{"formula": "CaZnGe", "sg": "P6_3/mmc", "case": "single iron impurity atom", "xc": "r2SCAN meta-GGA", "remark": "it replaces Zn; with a chemical potential of -0.36 eV for the replaced atom", "heat of solution from its element [eV]": 0.81}
{"formula": "skutterudite iridium triphosphide", "case": "hydrogen interstitial, at the chemical potential limit most favorable to the defect", "xc": "r²SCAN with HSE06 band edges", "formation energy with Fermi level in mid gap [eV]": 1.20}
{"formula": "MnInCr4S8", "sg": "F-43m", "case": "(110) surface, ending in half a plane of S over Cr, half a plane of S and MnInCr2S4", "xc": "r2SCAN meta-GGA", "moment within spheres of topmost atoms (Cr) [μB]": 2.49, "moment within spheres of topmost atoms (Mn) [μB]": 4.15}
{"formula": "ferroselite (iron diselenide)", "case": "fluorine at the selenium position", "xc": "r²SCAN with HSE06 band edges", "unpaired electrons (charge +1)": 0.00, "unpaired electrons (charge 0)": 1, "unpaired electrons (charge -1)": 0.00, "unpaired electrons (charge -2)": 1}
{"formula": "Ca4BiAsO", "sg": "I4/mmm", "case": "random alloy", "xc": "r²SCAN+rVV10", "mixing energy [meV/atom]": 12.0, "interaction parameter [eV per shared site]": 0.168, "density [g/cm³]": 4.50, "volume above Vegard's law [%]": 0.4}
{"formula": "Al2TeSe4", "sg": "I4/m", "case": "(100) surface, ending in 2 Se over Al2Te, from the bulk band edges", "xc": "r²SCAN+rVV10", "electron affinity [eV]": 4.50}
{"formula": "terbium sesquisulfide", "sg": "Pnma", "case": "calcium at the terbium position, multiplicity 4, Wyckoff letter c, fractional position 0.19, 0.25, 0.5", "xc": "r²SCAN with HSE06 band edges", "remark": "further charges may be stable; 4f levels left out", "transition level above valence band (+1/-1) [eV]": 0.24, "transition level below conduction band (+1/-1) [eV]": 1.08}
{"formula": "beta-GeSe2", "sg": "P21/c", "case": "Sb on Ge's site, site 4e at 0.16 0.5 0.3", "xc": "r²SCAN+rVV10 with HSE06 band edges", "zero phonon line (electron capture at charge +1) [eV]": 1.42, "relaxation energy (electron capture at charge +1) [eV]": 0.48, "mean phonon energy (electron capture at charge +1) [meV]": 21, "lower bound on the Huang Rhys factor (electron capture at charge +1)": 22.7, "classical barrier to nonradiative capture (electron capture at charge +1) [eV]": 0.46, "emission peak if radiative (electron capture at charge +1) [eV]": 0.94}
{"formula": "Ta2Ni3S8(100)", "sg": "Pbam", "case": "S-terminated, with Ni, S, S, Ta and S beneath", "xc": "r2SCAN meta-GGA", "outer atoms move out from slab middle (S) [Å]": 0.02}
{"formula": "SmPt4In(111)", "sg": "F-43m", "case": "terminated by 3 Pt, with Sm beneath", "xc": "r2SCAN meta-GGA", "work function [eV]": 5.24}
{"formula": "Bi3PtO7(110)", "sg": "C222_1", "case": "terminated by 2 Bi, with 2 O beneath", "xc": "r2SCAN meta-GGA", "work function [eV]": 4.29}
{"formula": "CdZn3Se4(001)", "sg": "Amm2", "case": "terminated by a half-occupied layer of CdZn, with 2 Se beneath, from the bulk band edges", "xc": "r²SCAN+rVV10", "electron affinity [eV]": 4.05}
{"formula": "beta-yttrium(III) borohydride", "case": "calcium at the yttrium position, atomic chemical potentials pinned by the products of host decomposition", "xc": "r²SCAN with HSE06 band edges", "formation energy with Fermi level in mid gap [eV]": 3.67}
{"formula": "BaAl2GeSi", "sg": "I4/mmm", "case": "random substitutional alloy", "xc": "r2SCAN meta-GGA", "energy of formation [eV/atom]": -0.42}
{"formula": "baddeleyite (zirconium oxide)", "case": "oxygen interstitial neighboring germanium at the zirconium position", "xc": "PBE0", "transition level above valence band (+2/+1) [eV]": 1.28, "transition level above valence band (+1/0) [eV]": 1.51, "transition level above valence band (0/-2) [eV]": 2.90, "transition level above valence band (-2/-4) [eV]": 4.38}
{"formula": "Ta10Ga6C(10-11)", "sg": "P-31m", "case": "terminated by a half-occupied layer of Ta2C, with TaGa beneath", "xc": "r2SCAN meta-GGA", "surface energy [J/m2]": 2.64}
{"formula": "Ba3SiI2", "sg": "Fddd", "case": "neutral I vacancy, site 16g at 0.12 0.12 0.38, I-rich", "xc": "r²SCAN+rVV10", "unrelaxed formation energy [eV]": 3.80, "change of net moment [μB]": 1}
{"formula": "HgGa4Sb4Te", "sg": "R3m", "case": "oxygen at the antimony position, Wyckoff position 3a at (0, 0, 0.05), chemical potentials most favourable to the defect", "xc": "r²SCAN+rVV10 with HSE06 band edges", "remark": "further charges may be stable", "formation energy with Fermi level in mid gap [eV]": 2.35}
{"formula": "Sr2V0.5Mn0.5O4", "sg": "I4/mmm", "case": "random substitutional alloy", "xc": "r²SCAN+U", "energy of formation [eV/atom]": -2.88}
{"formula": "polar orthorhombic hafnium dioxide", "sg": "Pca2_1", "case": "aluminum at the hafnium position neighboring aluminum at the hafnium position", "xc": "HSE06 hybrid DFT", "remark": "the host may rearrange around Al_Hf–Al_Hf(0)", "transition level above valence band (0/-2) [eV]": 1.66, "transition level below conduction band (0/-2) [eV]": 4.42}
{"formula": "CuSi2P3(110)", "sg": "Cc", "case": "P-terminated, with Si and P beneath, from the bulk band edges", "xc": "r2SCAN meta-GGA", "ionization energy [eV]": 5.33}
{"formula": "SiGe", "sg": "F-43m", "case": "Br migration by the interstitial mechanism, ordered zinc-blende, charge +1", "xc": "HSE06 hybrid DFT", "remark": "At the highest saddle the closed shell isn't the lowest electronic state", "migration barrier (in all three dimensions) [eV]": 1.95}
{"formula": "barium hexahydroxocuprate(II)", "sg": "P2_1/c", "case": "(001) facet, O-terminated, with 2 H, Cu, a half-occupied layer of H and O beneath and, on the other side, terminated by a half-occupied layer of H, with O beneath", "xc": "r2SCAN meta-GGA", "mean surface energy [J/m²]": 0.52, "empty surface states below conduction bottom [eV]": 0.82, "mean tensile surface stress averaged over directions [N/m]": 0.1}
{"formula": "Rb3Mg2Br7", "sg": "Cmmm", "xc": "r²SCAN+rVV10", "energy of formation [eV/atom]": -1.84}